Calculated properties

* clean Ru(0001) vs. amorphous InGaZnO4 with 6.9 OH/nm², initial uptake of bis(cyclopentadienyl)ruthenium with no inhibitor, under 10 Pa of precursor: transition-state theory on rev-vdW-DF2//r²SCAN+rVV10 (no better than guessing on published processes) (remark: this method missed its lab check on sticking probabilities; first steps on ideal surfaces, not a film's selectivity; one patch of a glass that a learned potential made; the slab has a lower form; this approach missed its lab check on selectivity; uptake on Ru(0001) may be too high) orders of magnitude by which uptake on Ru(0001) is faster than on InGaZnO4 at 150 °C 17.1, orders of magnitude by which uptake on Ru(0001) is faster than on InGaZnO4 at 250 °C 14.7, orders of magnitude by which uptake on Ru(0001) is faster than on InGaZnO4 at 350 °C 13.1